Computed values

amorphous SiO2 with 4.1 OH/nm², band of the rock of CH3 bonded to N (mixed with the bend of OH bonded to Si; symmetric N-C stretch of CH3 bonded to N; the 6th highest in wavenumber of 6 such; one mode per cell) at the reacting site after the step O-H* + SiMe2(NMe2)2 → O-SiMe(NMe2)2* + CH4, slab model with a cell area of 1.5 nm² by r2SCAN+rVV10 (remark: not checked against measurements; one small patch, and a learned potential made the glass; the product may have lower forms) -> infrared intensity (per cell, field normal to the surface) 78 km/mol
β-Si3N4(0001) surface terminated with 6.0 NH2 and 6.0 NH per nm², band of the Si-N stretch of NH2 bonded to Si (mixed with the motion of the slab's own bonds; 2 modes per cell) at the reacting site before the step N-H* + HfCp(NMe2)3 → N-Hf(C5H5)(NMe2)2* + HNMe2, slab model with a cell area of 1.5 nm² by rev-vdW-DF2 (remark: not checked against measurements) -> infrared intensity (per cell, field normal to the surface) 41 km/mol
otherwise H-terminated Si(001)-2×1, band of the umbrella of SiH3 bonded to Ge (one mode per cell) at the reacting site after the step SiH3CH3(g) → SiH3* + CH3* (at the two atoms of one dimer (bare Ge and bare Ge)), slab model with a cell area of 2.4 nm² by DFT (PBEsol) (remark: not checked against measurements; the product may have lower forms; rough, from few k-points) -> infrared intensity (per cell, summed over both in-plane directions) 140 km/mol